Simulation summary

With HISS, we obtain for hexagonal TiAg2 (10-11) (P6/mmm, hexagonal) (thickness t = 11.1 Å) an E_vac − EF of 4.15 eV.
With hybrid DFT (HSE06), we obtain for the (110) surface of MoCoGe4 (Pmc21) (9.5 Å film) an E_vac − EF of 4.73 eV.